PET-OMat-S (machine-learned potential) run on FeMn₇Ni₈ (Fmmm) finished: shear modulus (Hill average) = 42.50 GPa, Young's modulus (Hill average) = 117.0 GPa, Poisson's ratio (Hill average) = 0.377, longitudinal speed of sound in a polycrystal = 5.288 km/s, transverse speed of sound in a polycrystal = 2.350 km/s, elastic Debye temperature = 342.3 K